RuCp2 adsorbed on α-cristobalite SiO2(101) with 4.9 F per nm², coverage 0.61 per nm², intact by r²SCAN+rVV10 (remark: not checked against measurements) -> electronic adsorption energy ΔE_ads, exothermic negative -0.47 eV